Simulation summary

Mg diffusion along the Σ3(111)[1-10] symmetric tilt GB in bcc Mo by GGA-PBEsol (remark: the same calculation in r2SCAN missed its lab check) → vacancy-mediated migration barrier of substitutional Mg on Mo sites along [1-10], as an Mg–vacancy pair 1.58 eV, vacancy-mediated migration barrier of substitutional Mg on Mo sites along [11-2], as an Mg–vacancy pair 1.58 eV, Mg interstitial/interstitialcy migration energy, [1-10] direction 1.72 eV, Mg interstitial/interstitialcy migration energy, [11-2] direction 1.72 eV